{"compound": "InGaZnO4", "space_group": "Cm", "method": "r2SCAN", "absorption edge at α = 10 μm⁻¹ [eV]": 3.761, "589 nm reflectivity [%]": 11.94, "refractive index n (λ = 589 nm)": 2.052, "extinction coefficient k at 589 nm": 0.081, "refractive index n (λ = 193 nm)": 2.059, "extinction coefficient k at 193 nm": 0.548}
{"compound": "Au4Mg2SiGeS6Se2", "space_group": "Cm", "method": "PBEsol", "remark": "doubtful: it relaxed to a cell whose proportions differ from the given one's by over 8%", "direction-averaged hole mass mh (harmonic mean) [mₑ]": 0.489, "energy of mixing ΔE_mix (reference states: Au2MgSiS3Se and Au2MgGeS3Se, both in space group Cm) [meV per atom]": 0.620}
{"compound": "BaAgCrTe3", "space_group": "P2_1/m", "method": "MACE-MPA-0 (machine-learned potential)", "lowest optical phonon frequency at Γ (imaginary shown as negative) [1/cm]": 30.83}
{"compound": "Ba2Ir2Al7In", "space_group": "P2/m", "method": "PET-OMat-S (machine-learned potential)", "V/N [Å^3/atom]": 22.4}
{"compound": "VSnS4", "space_group": "P2/c", "system": "neutral S vacancy (next to 2 Sn and 1 V), supercell of 24 atoms", "method": "r²SCAN+D3(BJ)", "density of electronic states g(E) within roughly 0.4 eV on either side of the Fermi level [states/eV per atom]": 0.233, "spin polarization near EF [%]": 92.76, "net spin magnetization integrated over the cell [μ_B]": 6, "maximum local spin moment [μ_B]": 1.629}
{"compound": "Pb2Sn6Se7S", "space_group": "Cm", "method": "r²SCAN+rVV10", "direction-averaged hole mass mh (harmonic mean) [mₑ]": 0.175, "energy of mixing ΔE_mix (reference states: PbSn3S4 and PbSn3Se4, both in space group Pm) [meV per atom]": 1.924}
{"compound": "Hf2Nb2VC5", "space_group": "R-3m", "system": "neutral Hf vacancy, 40-atom supercell, referenced to the pure elements", "method": "PBEsol", "E_f [eV]": 8.06}
{"compound": "(001) AgAs2 surface", "space_group": "P2_1/c", "system": "thickness t = 7.7 Å", "method": "HSE06", "computed Eg [eV]": 0.00}
{"compound": "KB3S5", "space_group": "P1", "method": "r2SCAN", "a-axis length [angstrom]": 5.478, "cell length b [angstrom]": 6.068, "unit-cell edge length c [angstrom]": 6.216}
{"compound": "rutile-type iridium(IV) oxide", "system": "Ir-site Lu, 1 of 8 replaced", "method": "PET-OMat-S (machine-learned potential)", "substitution energy [eV]": -6.59}
{"compound": "Sr2RuAlO6", "space_group": "Fm-3m", "system": "Na substituting for Sr, 1 in 8", "method": "HSE06", "remark": "not the ground state; doubtful: it includes the strain energy of another functional's geometry", "substitution energy [eV]": 5.08}
{"compound": "CaNi2Ga2", "system": "(100)-oriented slab, approximately 8 Å thick, with Eu on the outermost Ca sites", "method": "r2SCAN", "work function [eV]": 3.79}